{"formula": "monoclinic As2 Ga5 P1 Sb2", "sg": "Cm", "case": "neutral missing gallium atom (site 2 of 5), 30 atoms per supercell", "xc": "DFT (PBEsol)", "avg. 1NN radial relaxation around the defect (+ outward, − inward) [Å]": -0.487, "maximum change in position of a host atom [Å]": 2.020}
{"formula": "monoclinic Al1 As3 Ga3 P1", "sg": "Pm", "case": "neutral antisite gallium on the phosphorus sublattice, 32 atoms per supercell", "xc": "DFT (PBEsol)", "avg. 1NN radial relaxation around the defect (+ outward, − inward) [Å]": 0.058, "maximum change in position of a host atom [Å]": 0.140}
{"formula": "monoclinic Al3 Ga2 P5", "sg": "Cm", "case": "neutral missing gallium atom (site 1 of 2), 30 atoms per supercell", "xc": "r2SCAN meta-GGA", "avg. 1NN radial relaxation around the defect (+ outward, − inward) [Å]": -0.004, "maximum change in position of a host atom [Å]": 0.038}
{"formula": "trirutile magnesium antimonate", "case": "neutral antisite antimony on the magnesium sublattice, 36 atoms per supercell", "xc": "DFT (PBEsol)", "avg. 1NN radial relaxation around the defect (+ outward, − inward) [Å]": 0.097, "maximum change in position of a host atom [Å]": 0.143}
{"formula": "monoclinic Nb1 O8 Ta1 Y2", "sg": "C2", "case": "neutral missing yttrium atom (site 1 of 2), 24 atoms per supercell", "xc": "DFT (PBEsol)", "avg. 1NN radial relaxation around the defect (+ outward, − inward) [Å]": 0.150, "maximum change in position of a host atom [Å]": 0.282}
{"formula": "tetragonal Cu1 La1 Sb2", "sg": "P4/nmm", "case": "neutral antisite copper on the antimony sublattice (4-fold site), 32 atoms per supercell", "xc": "DFT (PBEsol)", "avg. 1NN radial relaxation around the defect (+ outward, − inward) [Å]": -0.221, "maximum change in position of a host atom [Å]": 0.228}
{"formula": "monoclinic Al2 Ga3 P5", "sg": "Cm", "case": "neutral antisite phosphorus on the gallium sublattice (site 2 of 3), 30 atoms per supercell", "xc": "DFT (PBEsol)", "avg. 1NN radial relaxation around the defect (+ outward, − inward) [Å]": 0.023, "maximum change in position of a host atom [Å]": 0.131}
{"formula": "CdZnTe2", "sg": "P-4m2", "case": "neutral Cd-on-Te antisite, 32-atom cell", "xc": "DFT (PBEsol)", "avg. 1NN radial relaxation around the defect (+ outward, − inward) [Å]": -0.075, "maximum change in position of a host atom [Å]": 0.819}
{"formula": "hexagonal S2 Se2 V1 W1", "sg": "P-6m2", "case": "neutral missing tungsten atom, 24 atoms per supercell", "xc": "PBE+D3(BJ)", "avg. 1NN radial relaxation around the defect (+ outward, − inward) [Å]": -0.048, "maximum change in position of a host atom [Å]": 0.049}
{"formula": "orthorhombic Ir1 O4 Ti1", "sg": "Cmmm", "case": "neutral missing titanium atom, 24 atoms per supercell", "xc": "DFT (PBEsol)", "avg. 1NN radial relaxation around the defect (+ outward, − inward) [Å]": 0.153, "maximum change in position of a host atom [Å]": 0.197}
{"formula": "InGaAl2P4", "sg": "P3m1", "case": "neutral P-on-In antisite, 32-atom cell", "xc": "DFT (PBEsol)", "avg. 1NN radial relaxation around the defect (+ outward, − inward) [Å]": -0.083, "maximum change in position of a host atom [Å]": 0.140}
{"formula": "Sn2S2SeTe", "sg": "P1", "case": "neutral Te vacancy (site 1 of 2), 24-atom cell", "xc": "rVV10", "avg. 1NN radial relaxation around the defect (+ outward, − inward) [Å]": 0.004, "maximum change in position of a host atom [Å]": 0.484}